DFT results

orthorhombic ZrSi2(010)/cubic BaZrO3(100) by r²SCAN+rVV10 => shortest interatomic distance across the interface 2.15 Å, interface dipole barrier 0.81 eV
Au/β-Ga2O3 junction, Au(001) on β-Ga2O3(100), with Ge_Ga at the interface, 0.71×10¹⁴ per cm² by r²SCAN (remark: an idealized interface; this method failed its lab check on Si and Ge) => ΔE_seg (bulk β-Ga2O3 → interface) -0.16 eV, electron Schottky barrier height shift, doped minus undoped 0.06 eV